Simulation summary

crystal, space group, case, theory, result
B2 SiRu, -, +0.8% isotropic strain within the (001) plane, AM05+SOC, strain energy 2.870 meV atom⁻¹; average in-plane stress (σ_xx + σ_yy)/2 (tensile > 0) 4.783 GPa
trigonal MgZnO2, P3m1, -, rigid-ion Morse (force field), volume 12 Å^3/atom